Crystal	System	Functional	Remark	q(EF = E_VBM), a-Si3N4 [e]	Stable charge state at the CBM of amorphous Si3N4 [e]
N dangling bond (backed by two Si) near the interface of SiO2 on Si3N4 (model 2)	0.9 Å into the amorphous Si3N4 from interface 2	HISS	one site in one model; shallow levels aren't counted	0.00	-1